DFT results

Task: estimate the r2SCAN result for an O atom (bonded to 3 In; 3.78 Å from the defect) at an O vacancy holding two H (charge +2; as one H on metal and a hydroxyl; the missing O was bonded to 2 In and 1 Ga; nearest metals Ga at 1.8 Å, In at 2.4 Å, Zn at 2.9 Å, In at 3.0 Å and In at 3.7 Å) in amorphous InGaZnO4 (cooled at 270 K/ps) (remark: such values missed their lab check; a learned potential made the glass).
Answer: ¹⁷O NMR quadrupolar coupling parameter C_Q 3.90 MHz and electric field gradient asymmetry parameter 0.14